Computed values

formula & space group & theory & magnetic moment [μ_B/atom] \\
\hline
HgCd2Se2S & No. 36 & r2SCAN+rVV10 & 0.00 \\
Sr3Ni4As4 & No. 12 & DFT-r2SCAN & 0.00 \\
indium monosulfide & No. 156 & vdW-DF-cx & 0.00 \\
MgNi5Be4 & No. 123 & DFT-r2SCAN & 0.00 \\
SrGaAsO & No. 186 & DFT-HSE06 & 0.00 \\
Nb3SiC & No. 63 & DFT-r2SCAN & 0.00 \\
MgRh2P & Pnma & DFT-r2SCAN & 0.00 \\
Na2CdSnS4 & I-4 & r2SCAN+rVV10 & 0.00 \\
Zn4B6O13 & No. 217 & r2SCAN+rVV10 & 0.00 \\
Ti8O2N3 & No. 166 & DFT-r2SCAN & 0.00 \\
TiMoC2 & No. 194 & DFT-r2SCAN & 0.00 \\
Zr5Sb3As & P63/mcm & r2SCAN+rVV10 & 0.00 \\
Ca5TaN5 & No. 57 & DFT-r2SCAN & 0.00 \\
Dion–Jacobson rubidium lanthanum tantalate & - & DFT-r2SCAN & 0.00 \\
Sr3Sc4O9 & No. 146 & DFT-r2SCAN & 0.00 \\
LaAu2Al3 & P6/mmm & DFT-r2SCAN & 0.00 \\